Computed values

Crystal  Symmetry  Case  Theory  Remark  Binding energy to the dislocation in charge state 0 (positive = attractive) [eV]
SiC  P6_3mc  Mo substituting for Si at the C-core basal-plane 90° Shockley partial, 4H polytype, Burgers vector 1/3⟨1-100⟩, line along ⟨11-20⟩, glide plane (0001), core structure: glide set, with the double-period reconstruction, one defect per 12.3 Å of line  dielectric-dependent r²SCAN hybrid on r²SCAN geometries  the same calculation in r2SCAN missed its lab check in Si  1.49